Simulation summary

When the oxygen-silicon pair (O_N–Si_Al) in w-AlN (charge +1, spin 1/2, about Cs symmetry, nucleus: Al with 4 N at 1.88 to 1.91 Å, 2.99 Å from the atom with the most spin, mean of 2 alike) is calculated with HSE06 (remark: this charge is never the stable one), the ²⁷Al quadrupolar coupling constant is 3.75 MHz, the asymmetry parameter η is 0.35, the ∫(ρ↑ − ρ↓) dV over the atom's Voronoi cell is 0.008 electrons, the s-projected spin magnetization within the atom's PAW sphere is 0.001 electrons, the net p-electron spin within the atom's projector augmented-wave sphere is 0.002 electrons and the d-projected spin magnetization within the atom's PAW sphere is 0.001 electrons. When tantalum in an interstitial position (Ta_i) in alpha-Al2O3 (charge -1, spin 1, about C1 symmetry, nucleus: Al with 4 O at 1.81 to 1.91 Å, 2.34 Å from the atom with the most spin) is calculated with PBEsol on HSE06 geometries (remark: this charge is never the stable one; the ground state is unsure), the ²⁷Al quadrupolar coupling constant is -15.6 MHz and the ∫(ρ↑ − ρ↓) dV over the atom's Voronoi cell is 0.051 electrons.